Relaxed structures from a DFT study of the aqueous cleavage of the Sn-O bond of Sn(CH3)(OH)2-OSn(OH)2CH3 (a cluster model of a tin-oxo resist) by H2O2 (keeping its O-O bond); 3 further explicit waters

They can include metastable forms and fragments. Learned potentials proposed many of the starting structures.

An intermediate (2 C, 18 H, 10 O and 2 Sn atoms, singlet), relaxed in B3LYP-D4 in a continuum of water:
32
pbc="F F F"
C -3.614 -0.127 0.855
Sn -1.814 -0.708 -0.148
O -2.44 -1.323 -2.006
O -1.231 -2.553 0.583
O 0.091 -0.838 -1.12
Sn 1.976 0.066 -0.621
C 3.401 -0.872 -1.89
O 1.032 1.669 -1.524
O 2.672 1.468 0.719
O 1.452 -2.485 0.846
O 1.71 -1.088 1.135
O 0.378 2.566 1.678
O -0.616 0.068 1.637
O -1.503 1.451 -0.919
H -3.779 -0.818 1.693
H -3.491 0.899 1.226
H -4.449 -0.182 0.143
H -3.384 -1.134 -2.12
H 0.261 -0.409 1.661
H 2.892 -1.166 -2.818
H 4.205 -0.154 -2.099
H 3.794 -1.754 -1.368
H 1.456 2.509 -1.291
H 3.175 1.054 1.439
H -1.68 -2.762 1.417
H -0.073 -0.783 -2.076
H 0.504 2.903 2.577
H 1.275 2.248 1.386
H -0.373 1.036 1.658
H -1.749 2.123 -0.263
H -0.531 1.626 -1.156
H 0.452 -2.529 0.765

An intermediate (2 C, 18 H, 10 O and 2 Sn atoms, singlet), relaxed in B3LYP-D4 in a continuum of water:
32
pbc="F F F"
C -3.104 -0.896 2.02
Sn -1.691 -0.85 0.426
O -2.587 0.456 -0.924
O -1.409 -2.041 -1.201
O -0.083 0.526 0.576
Sn 1.919 0.445 -0.046
C 3.331 -0.127 1.437
O 2.064 2.487 -0.169
O 1.718 0.358 -2.035
O 1.173 -2.396 -1.547
O 1.625 -1.92 -0.26
O -0.575 3.087 -0.214
O -0.301 -2.256 1.236
O -0.799 1.592 -2.63
H -2.552 -0.953 2.967
H -3.716 0.014 1.97
H -3.73 -1.79 1.886
H -3.031 1.188 -0.47
H 0.844 -2.175 0.441
H 2.85 -0.87 2.086
H 4.199 -0.559 0.924
H 3.606 0.777 1.995
H 0.413 3.12 -0.179
H 1.575 -0.576 -2.287
H -1.852 -1.653 -1.973
H -1.455 1.112 -2.059
H -0.745 2.78 -1.132
H 2.566 2.843 0.581
H -0.076 -2.053 2.157
H -0.408 1.452 0.383
H 0.06 1.149 -2.458
H 0.169 -2.272 -1.503

An intermediate (2 C, 18 H, 10 O and 2 Sn atoms, singlet), relaxed in B3LYP-D4 in a continuum of water:
32
pbc="F F F"
C -2.879 -0.024 1.857
Sn -1.816 0.237 0.027
O -1.214 -1.982 0.056
O -2.161 2.227 -0.315
O 0.172 0.574 0.704
Sn 2.202 -0.106 0.241
C 2.762 -0.519 2.265
O 2.456 1.963 0.003
O 3.925 -0.533 -0.801
O 1.481 1.764 -2.373
O 1.365 0.359 -2.056
O -3.834 -0.468 -1.066
O -1.162 0.01 -1.9
O 1.291 -1.898 -0.309
H -2.148 0 2.677
H -3.596 0.801 1.956
H -3.399 -0.991 1.834
H -0.192 -2.021 -0.096
H 0.349 0.214 -2.019
H 2.701 0.408 2.853
H 2.072 -1.269 2.676
H 3.79 -0.907 2.283
H 1.548 -2.18 -1.2
H 3.831 -0.299 -1.737
H -1.732 2.528 -1.131
H -1.386 -2.42 0.905
H -3.935 -0.112 -1.965
H 1.876 2.088 -1.501
H -1.364 -0.871 -2.252
H -4.652 -0.23 -0.597
H 0.247 1.489 1.02
H 3.403 2.168 -0.038

The products' complex (2 C, 18 H, 10 O and 2 Sn atoms, singlet), relaxed in B3LYP-D4 in a continuum of water:
32
pbc="F F F"
C -3.659 -0.56 2.325
Sn -2.251 -0.354 0.745
O -3.503 -0.17 -0.869
O -1.207 -1.928 -0.038
O -1.281 1.359 0.336
Sn 2.08 -0.019 -0.502
C 4.149 -0.288 -0.906
O 1.429 1.381 0.819
O 0.694 -0.771 -1.729
O 1.297 -2.669 0.669
O 1.623 -1.327 1.111
O -0.658 2.313 -2.092
O -0.566 -0.679 2.364
O 1.928 1.702 -2.067
H -3.591 -1.586 2.712
H -3.401 0.161 3.111
H -4.662 -0.362 1.926
H -3.007 -0.021 -1.689
H 0.327 -0.877 1.933
H 4.256 -0.564 -1.963
H 4.66 0.663 -0.702
H 4.53 -1.083 -0.253
H 1.703 2.271 0.547
H -0.015 -1.21 -1.207
H -1.778 -2.478 -0.599
H 2.439 2.499 -1.851
H -0.972 1.925 -1.227
H -1.097 1.79 -2.78
H -0.428 0.101 2.924
H -0.345 1.361 0.654
H 0.964 1.988 -2.123
H 0.34 -2.569 0.419

The reactants' complex (2 C, 18 H, 10 O and 2 Sn atoms, singlet), relaxed in B3LYP-D4 in a continuum of water:
32
pbc="F F F"
C -1.874 -0.29 3.257
Sn -1.243 -0.419 1.217
O -3.038 -0.911 0.346
O -0.356 -2.316 1.174
O -0.459 -0.038 -0.608
Sn 1.385 -0.075 -1.355
C 1.886 -0.72 -3.318
O 2.669 0.066 0.216
O 1.38 2.005 -1.509
O -1.689 1.718 -2.07
O -1.075 2.818 -1.357
O -1.817 1.896 1.064
O 0.816 0.532 2.044
O 1.413 -2.344 -0.678
H -1.676 0.72 3.638
H -1.314 -1.035 3.839
H -2.95 -0.509 3.294
H -2.947 -0.984 -0.616
H -0.09 -2.616 2.056
H 1.047 -1.316 -3.7
H 2.795 -1.332 -3.254
H 2.052 0.168 -3.942
H 3.062 -0.799 0.416
H -0.082 2.607 -1.449
H 0.733 -2.424 0.084
H 1.892 2.318 -2.271
H -1.456 2.413 1.802
H -1.498 2.342 0.233
H 1.605 0.366 1.45
H 1.053 0.172 2.913
H -1.334 0.931 -1.54
H 1.109 -2.946 -1.376

The reactants' complex (2 C, 18 H, 10 O and 2 Sn atoms, singlet), relaxed in B3LYP-D4 in a continuum of water:
32
pbc="F F F"
C 3.007 -1.96 -1.234
Sn 1.67 -0.538 -0.393
O 0.49 2.718 1.513
O 1.998 -0.7 1.655
O -0.288 -0.857 -0.186
Sn -1.816 0.414 -0.5
C -3.759 -0.303 -0.025
O -1.483 0.913 1.802
O -1.321 2.342 -0.768
O -0.68 -2.329 1.929
O -0.235 -1.293 2.837
O -1.622 0.251 -2.572
O 0.991 -0.059 -2.655
O 2.064 1.443 -0.259
H 2.404 -2.745 -1.711
H 3.628 -1.447 -1.98
H 3.622 -2.375 -0.426
H 1.154 2.268 0.922
H 1.92 1.904 -1.1
H -4.195 -0.755 -0.926
H -3.653 -1.047 0.775
H -4.365 0.546 0.317
H -0.007 0.089 -2.722
H -2.036 -0.559 -2.907
H -0.87 2.73 0.002
H 0.693 -1.078 2.478
H 0.993 3.166 2.208
H 2.744 -1.286 1.855
H -0.602 -1.852 1.041
H 1.414 0.701 -3.086
H -0.757 1.588 1.861
H -1.105 0.113 2.252
